DFT results

Compound	Symmetry	Case	Method	Remark	Result	experiment
hexagonal Al₂LaBaSi₂	P6/mmm, no. 191	neutral vacancy on the Si sublattice, 36-atom supercell, referenced to the pure elements	PW91	doubtful: it includes the strain energy of another functional's geometry	formation enthalpy 0.27 eV	-
CdTe(110) surface	-	thickness t = 11.5 Å	DFT-PBEsol	-	VBM depth below vacuum 5.25 eV	ionisation energy = 5.78 eV ((110) face, photothreshold)
rock-salt ZrN	-	F dopant on a N site, sublattice concentration 1/16	DFT (LDA)	doubtful: it includes the strain energy of another functional's geometry	ΔE_sub 0.62 eV	-
rhombohedral RuMgN₂	R3m, no. 160	-	BLYP	doubtful	N(E) within ~0.2 eV of EF 0.525 states/eV per atom	-
h-MgO	P63/mmc	(10-10) surface, 15.1 Å film	DFT-PBEsol	-	surface energy σ 1.15 J m-2	MgO (Fm-3m): mean surface energy = 1 J/m² (298 K)
AlGa3N4	P-43m	-	PBEsol+D3(BJ)-ATM	-	total (electronic + ionic) dielectric constant 9.7	-
orthorhombic ZnMnTe₂	Pnnm, no. 58	-	DFT-PBE	-	net magnetic moment μ 0.82 μB per atom	-
trigonal SnGe₂SeTe₂	P3m1, no. 156	-	DFT-PBEsol	-	atomic volume 26.0 A^3/atom	-